{"compound": "H-terminated Si0.5Ge0.5(100)-(2×1), one H per dimer atom, with F replacing H at 4.9 nm⁻²", "system": "recoil ejection of SiF2 from the surface, one run with SiF2 recoiling as a unit at an initial 5.502 eV along the outward normal, bound to the surface by 2 Si–Si bonds, its Si starting 3.01 Å below the uppermost atom, 1.22 nm² supercell at 0 K", "method": "r2SCAN molecular dynamics", "F_restoring on SiF2 at t = 13.3 fs [eV/Å]": 2.76, "F_restoring on SiF2 at t = 28.3 fs [eV/Å]": 3.49, "F_restoring on SiF2 at t = 47.8 fs [eV/Å]": 3.09, "F_restoring on SiF2 at t = 89.8 fs [eV/Å]": 1.52, "F_restoring on SiF2 at t = 269.8 fs [eV/Å]": -0.13, "F_restoring on SiF2 at t = 383.8 fs [eV/Å]": -0.12}